Simulation summary

r2SCAN gives Cs6Ta5ReOCl4F30 (space group #1) an ε∞ (r2SCAN) of 2.31.

r2SCAN predicts that the ZnBeS2 (100) surface (space group #26) has an E_surf of 0.52 J/m2.

r2SCAN+rVV10 predicts that the Sr4Bi3Te (111) surface (space group #229) has an E_surf of 0.43 J/m2.

optB86b-vdW gives BS (space group P63/mmc) a ΔEf of -0.46 eV per atom.

r2SCAN predicts that VW6O12 (space group R-3) has an average volume per atom of 11.8 Å3/atom.

G0W0 from r2SCAN predicts that Ni5Si3 (space group Amm2) has an inelastic lifetime τ of 2 eV electrons in the G0W0 approximation of 8.9 fs, a λ_IMFP of electrons at an energy of 2 eV (G0W0) of 4.6 nm, a λ_IMFP of electrons at an energy of 5 eV (G0W0) of 1.9 nm, a G0W0 hole lifetime at 2 eV of 4.8 fs and a G0W0 hole inelastic mean free path at 2 eV of 0.4 nm.

DD-RSH-CAM with spin-orbit coupling gives MgGa2SiAs4 (space group #121) a computed minimum direct energy gap less the fundamental gap with the dielectric-dependent range-separated hybrid DD-RSH-CAM of 0.00 eV.

Boltzmann equation in r2SCAN+rVV10 gives LaY3Rh3PtSbTe3 (space group #38) (temperature: 300) a Tr(κL)/3 at 300 K from DFT (r2SCAN) and the Boltzmann transport equation of 1.81 W m⁻¹ K⁻¹, a minimum over directions of the lattice thermal conductivity κl at 300 K from r2SCAN Boltzmann transport of 1.54 W m⁻¹ K⁻¹, a r2SCAN Boltzmann-transport lattice thermal conductivity anisotropy (highest/lowest direction) at 300 K of 1.44, a mean phonon Γ/ω at 300 K (r2SCAN BTE) of 1.32 % and a wave-like tunneling fraction of the lattice thermal conductivity at 300 K from the Boltzmann transport equation with r2SCAN of 7.92 %.

r2SCAN gives the (112) surface of Ga2Te (space group P42/ncm) an E_surf of 0.57 J/m2.

r2SCAN+rVV10 gives RbAsCl6 (space group #216) a shear modulus of elasticity of 5 GPa and an E-modulus of 14 GPa.

r2SCAN, from the Fermi surface gives ZrCu6Ga6 (space group #71) an average Drude plasma frequency of 5.00 eV.

harmonic phonons in HSE06 (with PBEsol+U's Born charges) predicts that Ba4SrFeSb2O12 (space group I4/mmm) (element: Sr) has a HSE06 most negative phonon frequency (0 if no imaginary modes) of -115 1/cm and a highest HSE06 phonon frequency of 837 1/cm.